Computed values

1. ZrO2 (zirconium oxide) (space group P42/nmc, tetragonal): GGA-PBEsol unit-cell parameter a 3.587 Å, c 5.176 Å, crystal density 6.145 g cm⁻³, Zr–neighbour distance averaged over the 4 closest atoms 2.077 Å; vs lab value: a = 5.11 Å (tetragonal, face-centred fluorite-type cell), density 6.13 g/cm³ (tetragonal)
2. ordered Mg0.375Cd0.375Zn0.25O (space group P4mm, tetragonal): M05-2X calculated energy gap 5.24 eV
3. Fr2Na3BrCl4 (space group Cm, monoclinic): DD-r²SCANH calculated energy gap 7.57 eV
4. Au3Co2NiO6 (gold cobalt nickel oxide) (space group C2/m, monoclinic): r²SCAN (remark: not the ground state) Co–neighbour distance averaged over the 6 closest atoms 1.917 Å, Ni–neighbour distance averaged over the 6 closest atoms 1.987 Å
5. V6Pd2CuAu (space group Amm2): AM05 (remark: doubtful: it includes the strain energy of another functional's geometry) ΔH_f -0.12 eV atom⁻¹
6. SrTaPt (space group P4/nmm): LAK volume per atom 26.4 Å^3/atom
7. Sr2CrNbO6 (strontium chromium niobium oxide) (space group C2/m, monoclinic): r²SCAN (remark: not the ground state) magnetic moment per atom 0.30 μB per atom
8. LiCdTeI (space group R3m, rhombohedral): LDA θ_D from the mean sound velocity 132.9 K
9. Sc4TiNbIn6 (space group I4/mmm): optB86b-vdW (remark: doubtful) magnetic moment per atom 0.00 μB per atom
10. Mg2CuGaSe4 (space group I-42m), +0.8% uniaxial strain along [110]: r²SCAN static ε_r 8.6
11. Ga2AlP2As (space group P-3m1, trigonal), 6 GPa: optPBE-vdW volume per atom 16.9 Å^3/atom
12. In4N2PSb (space group Cm, monoclinic): LDA near-Fermi-level density of states (DOS, window half-width ≈ 0.2 eV) 0.201 states/eV per atom
13. ScTiPt2 (space group P4/mmm), on the lattice of ScTiNi2: GGA-PBEsol near-Fermi-level density of states (DOS, window half-width ≈ 0.2 eV) 0.986 states/eV per atom, average band velocity magnitude at E_F 4.526 10⁵ m/s, direction-averaged Drude plasma frequency 6.691 eV, Drude plasma frequency for light polarized in the basal plane 6.945 eV, free-carrier plasma energy in the c direction 6.151 eV, (ρλ)_avg over directions 5.788 10⁻¹⁶ Ω m²
14. Na2GaI3 (sodium gallium iodide) (space group Immm, orthorhombic): PBEsol0 calculated energy gap 3.86 eV
15. Nb (space group Im-3m, cubic), under biaxial strain of +2% in the (001) plane: GGA-PBEsol basal-plane resistivity scaling figure of merit (ρ_0λ) 3.978 10⁻¹⁶ Ω m², (ρλ)_c 3.761 10⁻¹⁶ Ω m², total energy per atom referenced to zero strain 9.797 meV atom⁻¹, average in-plane stress (tensile positive) 3.780 GPa
16. ordered GaSb0.5P0.5 (space group P-4m2, tetragonal): HSE calculated energy gap 0.88 eV
17. ordered Hf0.5Ti0.5Nb4 (space group Cmmm, orthorhombic), under biaxial strain of +3% in the (010) plane: r²SCAN near-Fermi-level density of states (DOS, window half-width ≈ 0.2 eV) 1.423 states/eV per atom
18. MgPb2As2 (magnesium lead arsenide) (space group C2/m, monoclinic): r²SCAN near-Fermi-level density of states (DOS, window half-width ≈ 0.4 eV) 0.181 states/eV per atom, maximum zone-centre phonon frequency ω_max of the modelled cell 196.4 cm^-1
19. Sb4AlP4As (space group I-4m2, tetragonal), fixed In4AlP4As cell: GGA-PBEsol (remark: without LO-TO splitting) ω_max(Γ) 499 cm^-1
20. BaNaN (barium sodium nitride) (space group I4mm, tetragonal): revM11 calculated energy gap 5.61 eV
21. intermetallic Hf2ZrIr6Pt3 (space group C2/m, monoclinic): SCAN+rVV10 ΔH_f -1.04 eV atom⁻¹
22. FeTe (iron telluride) (space group Fm-3m, cubic): r²SCAN (remark: not the ground state) maximum site-projected spin moment 3.465 μB; vs lab value: FeTe (P4/nmm): ordered moment 2.3 μB (for Fe, approximate)
23. Mg3RhAg2 (space group P4/mmm): HSE (remark: without LO-TO splitting) ω_max(Γ) 316 cm^-1
24. MgAg2SnSe4 (magnesium silver tin selenide) (space group I-42m, tetragonal), under biaxial strain of +0.5% in the (100) plane: GGA-PBEsol total energy per atom referenced to zero strain 0.134 meV atom⁻¹, average in-plane stress (tensile positive) 0.166 GPa